r²SCAN+rVV10 predicts that aniline adsorbed on amorphous SiO2 with 4.1 Si-CH3 per nm² (coverage 0.69 per nm², intact) (remark: one small patch, and a learned potential made the glass) has an adsorption-induced deformation energy of the surface of 0.03 eV, a distortion energy of the adsorbate, E_dist,ads of 0.01 eV, an interaction energy (E_int) of the distorted fragments, adsorbate and surface of -0.87 eV and a nonlocal correlation contribution to the adsorption energy (dispersion) of -0.50 eV.
r²SCAN+rVV10 predicts that C2H4 on a Si(100)-(2×1) slab whose dimer atoms each carry one H (coverage 0.85 per nm², intact) (remark: at best metastable, as a reacted form is lower in r2SCAN+rVV10) has an adsorption-induced deformation energy of the surface of 0.00 eV, a distortion energy of the adsorbate, E_dist,ads of 0.00 eV, an interaction energy (E_int) of the distorted fragments, adsorbate and surface of -0.15 eV, a nonlocal correlation contribution to the adsorption energy (dispersion) of -0.12 eV, a ΔZPE of adsorption of 0.02 eV and a largest harmonic wavenumber of the adsorbed species of 3217 cm^-1.
r²SCAN+rVV10 gives SiH4 adsorbate on a clean amorphous Al2O3 substrate (coverage 0.90 per nm², intact) (remark: one small patch, and a learned potential made the glass; at best metastable, as a reacted form is lower in r2SCAN+rVV10) an adsorption-induced deformation energy of the surface of 0.10 eV, a distortion energy of the adsorbate, E_dist,ads of 0.04 eV, an interaction energy (E_int) of the distorted fragments, adsorbate and surface of -0.54 eV, a nonlocal correlation contribution to the adsorption energy (dispersion) of -0.16 eV, a ΔZPE of adsorption of 0.06 eV and a largest harmonic wavenumber of the adsorbed species of 2295 cm^-1.
r²SCAN+rVV10 gives SO2 adsorbed on amorphous HfO2 with 6.7 OH per nm² (coverage 0.84 per nm², intact) (remark: distant slab atoms move, so it may depend on the cell's size; one small patch, and a learned potential made the glass) an adsorption-induced deformation energy of the surface of 1.65 eV, a distortion energy of the adsorbate, E_dist,ads of 0.39 eV, an interaction energy (E_int) of the distorted fragments, adsorbate and surface of -3.23 eV, a nonlocal correlation contribution to the adsorption energy (dispersion) of -0.29 eV, a ΔZPE of adsorption of 0.08 eV and a largest harmonic wavenumber of the adsorbed species of 1150 cm^-1.